First-principles data

According to r2SCAN meta-GGA, an O atom (bonded to 1 In and 3 Zn; 3.05 Å from the defect) at interstitial H (charge +1; as a hydroxyl; nearest metals In at 2.4 Å, Zn at 2.4 Å, Zn at 2.5 Å, Zn at 2.6 Å and Zn at 2.7 Å) in amorphous oxide with a metal composition of In:Ga:Zn = 2:1:3 (remark: such values missed their lab check; a learned potential made the glass; the sign means little, as η is near 1) has a quadrupole coupling C_Q of ¹⁷O of -2.28 MHz and a field-gradient asymmetry η of 0.95.
According to HSE06 hybrid DFT, a near-interfacial O_i defect in the SiO₂-on-4H-SiC(1-100) structure (1.8 Å from interface 2 inside 4H-SiC, 1 C + 1 Si bonds in charge state +2, 3 Si bonds in charge state -2) (remark: one site in one model) has a net spin moment (charge state -2) of 0.00 μB, a length of the O atom's shortest bond, to Si (charge state -2) of 1.734 Å and an intrinsic atomic orbital (IAO) charge of the O atom (charge state -2) of -0.96 e.
At the DFT (PBEsol) level, an isolated Ru adatom on Ru-doped Cu(111) (25% substitution in the first layer) (remark: the adatom is metastable, as it's lower once it enters or rearranges the surface; functionals disagree on its spin; the added element's arrangement is assumed) shows an energy change on exchange with a surface atom of -1.530 eV.
At the r2SCAN meta-GGA level, an O atom (bonded to 3 Ga; 3.82 Å from the defect) at an O vacancy (charge 0; the missing O was bonded to 4 Ga; nearest metals Ga at 1.2 Å, Ga at 1.7 Å, Ga at 2.2 Å, Ga at 2.5 Å and Ga at 3.5 Å) in amorphous-phase Ga₂O₃ (remark: such values missed their lab check; a learned potential made the glass) shows a quadrupole coupling C_Q of ¹⁷O of 4.86 MHz and a field-gradient asymmetry η of 0.53.
At the r2SCAN ΔSCF on r2SCAN+rVV10 geometries level, a surface Mo atom (bonded to 10 Mo, and to O of the adsorbate; 0.1 Å above the adsorbate-free surface's top heavy atom; one of 2 alike) beside intact adsorbed HCHO on uncovered (110) face of molybdenum (at a coverage of 0.89/nm²) shows a core-level Mo 3d5/2 binding energy (from the Fermi level, calibrated to one measured line) of 227.86 eV, a core-level Mo 3d5/2 binding-energy shift (relative to the substrate's own line) of -0.03 eV, an initial-state part of the Mo 3d5/2 shift (relative to the substrate's own line) of 0.12 eV and a final-state (screening) part of the Mo 3d5/2 shift (relative to the substrate's own line) of -0.15 eV.
According to r2SCAN+rVV10, Y_Mo–V_Se complex in free-standing monolayer 2H-MoSe₂ (remark: such values missed their lab check) has a transition level above valence band (+1/0) of -0.14 eV, a transition level below conduction band (+1/0) of 1.71 eV, a transition level relative to the vacuum level (+1/0) of -5.72 eV, a transition level above valence band (0/-1) of 0.72 eV, a transition level below conduction band (0/-1) of 0.85 eV and a transition level relative to the vacuum level (0/-1) of -4.86 eV.
According to harmonic transition-state theory on r2SCAN+rVV10//rev-vdW-DF2, SiH₂I₂* dissociation to SiH₂I* + I* on the (112) face of Si-terminated tetragonal MoSi₂ carrying 1.8 C₆H₆ per nm² (lateral cell area: 1.65 nm²) (remark: the same calculation in rev-vdW-DF2 missed its lab check on clean surfaces' barriers; an adsorbed state may be short-lived) has a log10 of the backward rate constant in s⁻¹ (300 °C, per site at unit coverages) of -1.4.
According to HSE06 hybrid DFT, the Nb_Hf-La_Hf complex in monoclinic hafnia in No. 14 (charge -1, spin 1/2, about C1 symmetry, nucleus: Hf with 7 O at 2.05 to 2.23 Å, 3.38 Å from the atom with the most spin) (remark: hardly checked against measurements for such a metal; the isotropic part lacks core polarization) has an isotropic ¹⁷⁷Hf hyperfine coupling a of 17.3 MHz and an axial ¹⁷⁷Hf hyperfine coupling b (A∥ = a + 2b) of 0.39 MHz.